DFT results

## low-density non-crystalline InGaZnO4 (mass density 5.53 g/cm³), Zn atom (with a share of the trapped electrons; neighbours O at 1.90 and 1.94 Å; nearest metal In at 2.61 Å; 2.83 Å from the defect) at an O vacancy holding one H (charge -1; as H on metal; the missing O was bonded to 1 Ga and 2 Zn; nearest metals Ga at 1.6 Å, Zn at 2.4 Å, Zn at 2.8 Å, Zn at 3.3 Å and Ga at 3.3 Å)
r2SCAN meta-GGA results
remark: such values missed their lab check; a learned potential made the glass; metals trap two of the electrons, and in HSE06 such forms are almost never as stable as charge +1
C_Q(⁶⁷Zn): 44.6 MHz
asymmetry parameter η of the electric field gradient tensor: 0.39

## amorphous multicomponent oxide with In, Ga and Zn cations in a mole ratio of 1:3:6, Zn atom (bonded to 4 O at 1.94 to 2.09 Å), defect-free quenched configuration #4
HSE06 on r2SCAN geometries results
remark: such values missed their lab check; a learned potential made the glass
C_Q(⁶⁷Zn): 16.7 MHz

## amorphous In-Ga-Zn oxide (In:Ga:Zn = 1:1:2), Zn atom (bonded to 4 O; 3.76 Å from the defect) at interstitial H (charge +1; as a hydroxyl; nearest metals Ga at 2.4 Å, Zn at 2.5 Å, Zn at 2.6 Å, Zn at 2.8 Å and Ga at 2.9 Å)
r2SCAN meta-GGA results
remark: such values missed their lab check; a learned potential made the glass
C_Q(⁶⁷Zn): -23.8 MHz
asymmetry parameter η of the electric field gradient tensor: 0.35

## amorphous multicomponent oxide with In, Ga and Zn cations in a mole ratio of 4:2:3, Zn atom (bonded to 3 O; 3.78 Å from the defect) at an O vacancy (charge 0; the missing O was bonded to 2 In and 2 Zn; nearest metals In at 2.1 Å, Zn at 2.1 Å, Zn at 2.6 Å, In at 3.2 Å and In at 3.5 Å)
HSE06 on r2SCAN geometries results
remark: such values missed their lab check; a learned potential made the glass; it may ionize in a larger cell; includes a lasting rearrangement of the glass
C_Q(⁶⁷Zn): 50.9 MHz

## amorphous multicomponent oxide with In, Ga and Zn cations in a mole ratio of 1:1:4, Zn atom (bonded to 4 O; 2.46 Å from the defect) at interstitial H (charge -1; as H on metal; nearest metals Ga at 1.5 Å, Ga at 2.3 Å, Zn at 2.5 Å, Zn at 3.0 Å and Ga at 3.1 Å)
HSE06 on r2SCAN geometries results
remark: such values missed their lab check; a learned potential made the glass; usually not the lowest form at this charge
C_Q(⁶⁷Zn): -23.7 MHz